Simulation summary

AlN(10-10), with one F on each top Al and one H on each top N, after replacing 3.2 N per nm² by 3 F each, reaction N(surface) + 3 HF(g) → 3 F(surface) + NH3(g), 0.93 nm² cell | RPBE//r2SCAN+rVV10 (remark: not checked against measurements; a rebuilt layer, which a real surface needn't reach) | mean ΔE_rxn from zero up to this coverage -2.11 eV | mean energy of reaction for raising the coverage from 2.2 per nm² to this value -2.93 eV
initially unmodified, bare monoclinic HfO2(-111) in which 3.1 O per square nanometre have each given way to 2 Br, reaction O(surface) + 2 HBr(g) → 2 Br(surface) + H2O(g), surface unit cell of 1.31 nm² | RPA@PBEsol//r2SCAN+rVV10 (remark: not checked against measurements) | mean ΔE_rxn from zero up to this coverage -1.68 eV
clean Cu(110) surface after uptake of 1.4 F atoms/nm², reaction HF(g) → F(surface) + 1/2 H2(g), surface unit cell of 0.72 nm² | rev-vdW-DF2//r2SCAN+rVV10 (remark: r2SCAN+rVV10 missed its lab check) | mean ΔE_rxn from zero up to this coverage -0.43 eV
initially pristine α-Al2O3(0001) after substitution of 2 Cl for each of 0.7 O atoms per nm², reaction O(surface) + 2 HCl(g) → 2 Cl(surface) + H2O(g), surface unit cell of 1.37 nm² | RPBE//r2SCAN+rVV10 (remark: not checked against measurements) | mean ΔE_rxn from zero up to this coverage -2.00 eV
OH-terminated a-SiO2 with 5.5 HCl/nm² adsorbed (rearranged structure), reaction HCl(g) → HCl(surface, split or whole), surface unit cell of 1.45 nm² | RPA@PBEsol//r2SCAN+rVV10 (remark: not checked against measurements; a rebuilt layer, which a real surface needn't reach; one patch of a glass that a learned potential made) | mean ΔE_rxn from zero up to this coverage -0.26 eV
fluorinated bixbyite In2O3(111), with 3.4 bridging F per nm², after replacing 0.6 O per nm² by 2 F each, reaction O(surface) + F2(g) → 2 F(surface) + 1/2 O2(g), 1.78 nm² cell | RPBE//r2SCAN+rVV10 (remark: not checked against measurements) | mean ΔE_rxn from zero up to this coverage -4.00 eV
Si(110), with one H on each top Si atom, after replacing 2.4 H per nm² by Br, reaction H(surface) + 1/2 Br2(g) → Br(surface) + 1/2 H2(g), 1.25 nm² cell | RPBE//r2SCAN+rVV10 (remark: r2SCAN+rVV10 missed its lab check on metals) | mean ΔE_rxn from zero up to this coverage -1.03 eV
initially bare wurtzite ZnO(10-10), after adsorbing 11.9 H per nm², reaction H(g) → H(surface), 1.34 nm² cell | r2SCAN+rVV10 (remark: not checked against measurements) | mean ΔE_rxn from zero up to this coverage -2.62 eV
Si0.5Ge0.5(100)-(2×1), with one H on each dimer atom, after adsorbing 3.3 HF per nm², reaction HF(g) → HF(surface, split or whole), 1.23 nm² cell | HSE06//r2SCAN+rVV10 (remark: r2SCAN+rVV10 missed its lab check on metals; a rebuilt layer, which a real surface needn't reach; one random arrangement of the alloy) | mean ΔE_rxn from zero up to this coverage -1.06 eV | mean energy of reaction for raising the coverage from 2.4 per nm² to this value -0.66 eV